According to PBEsol on HSE06 geometries, a Ge vacancy paired with substitutional As (V(Ge)–As(Ge)) in Ge (at the measured lattice, charge -2, spin 1/2, about Cs symmetry, nucleus: Ge with 4 Ge at 2.45 to 2.46 Å, 4.31 Å from the atom with the most spin, mean of 2 alike) (remark: probably depends on the cell's size; sensitive to the k-mesh; the isotropic part lacks core polarization) has a ⁷³Ge isotropic HF parameter a of -3.78 MHz and a ⁷³Ge dipolar hyperfine constant T (A∥ = a_iso + 2T) of -0.92 MHz.